Computed values

## W₄Si₃Ge (space group No. 12)
r2SCAN results
mean distance between the tungsten site and the 12 closest atoms: 2.814 Å